* aluminum arsenide, Ni interstitial defect, neutral, 1e20 defects/cm³: PBEsol (partly with r²SCAN force constants) + T-matrix and Boltzmann transport (remark: the same calculation in r2SCAN missed its lab check; rough, as an atom is too loosely held to be harmonic) lattice thermal conductivity at 200 K 39.6 W/(m K), lattice thermal conductivity at 400 K 22.8 W/(m K), lattice thermal conductivity at 600 K 16.3 W/(m K)
* wurtzite ZnO (space group P63mc), Sb on Zn's site, charge +3, no free-carrier scattering, 1e20 defects/cm³, averaged over directions: PBEsol (partly with r²SCAN force constants) + T-matrix and Boltzmann transport (remark: the same calculation in r2SCAN missed its lab check on dopants that give free carriers; the defect's scattering is probably a little low; the change in the bonds probably reaches beyond the atoms calculated) lattice thermal conductivity at 200 K 30.8 W/(m K), lattice thermal conductivity at 400 K 17.9 W/(m K), lattice thermal conductivity at 600 K 12.5 W/(m K)